Calculated properties

At the HSE level, Mg2ZnSSe2 (Cmc21) shows a unit-cell parameter a of 12.36 angstrom, a b-axis lattice constant of 7.085 angstrom, a unit-cell edge length c of 6.588 angstrom, a ρ of 3.499 g/cm^3, a mean NN distance of 2.430 angstrom and a shortest interatomic distance of 2.359 angstrom.
According to GGA-PBEsol, Ag substituting for Mg (site 2 of 2) in Mg2Zn3SSe4 (R3m) (1 in 8) has an energy of substitution of 3.03 eV.
At the GGA-PBEsol level, Mg14GaSn (Amm2) shows a DOS within ~0.4 eV of E_F of 0.387 states/eV per atom.
At the LDA level, the PuPt2Si2 (100) surface (P4/nmm) (6.3 Å film) (remark: not the ground state) shows a net magnetic moment μ of 1.12 μ_B/atom.
According to r2SCAN+rVV10, the (100) surface of MoPtNi2 (I-4m2) (3.6 Å film) has an E_vac − E_F of 5.17 eV.
At the r²SCAN level, the BaIr2GaSn (100) surface (P4/nmm) (6.6 Å film) shows a DOS within ~0.2 eV of E_F of 0.554 states/eV per atom.
At the BEEF-vdW level, aluminum on the nickel site (Al_Ni) in Sr3NiIrO6 (R-3c) (1 in 4) (remark: doubtful: the moment doesn't fit the electron count, so bands are partly filled on this k-mesh) shows a total spin moment m_s of the cell of 6.868 μB and a highest spin magnetic moment among all atomic sites of 1.475 μB.
According to optB86b-vdW, the (110) surface of ZnTe (F-43m) (12.8 Å film) has an electron affinity (EA) of 3.73 eV. Measurements on ZnTe (F-43m) find an electron affinity of 3.5 eV (300 K).
According to r²SCAN, La4PdAg3 (Pmm2) has a unit-cell parameter a of 4.040 angstrom, a b-axis lattice constant of 4.892 angstrom and a unit-cell edge length c of 11.35 angstrom.
According to GGA-PBEsol, TiSiO4 (I41/a) (remark: doubtful: it relaxed to a cell whose proportions differ from the given one's by over 8%) has a hole effective mass m_h* harmonically averaged over directions of 1.399 m₀.
At the HSE level, copper on the iridium site (Cu_Ir) (site 1 of 2) in TaIr (Pmma) (1 in 12) shows a DOS within ~0.4 eV of E_F of 0.613 states/eV per atom.
At the mBEEF level, a tin substitutional (Sn_Al) in hcp Al (P63/mmc) (1 in 48) shows a DOS within ~0.4 eV of E_F of 0.432 states/eV per atom.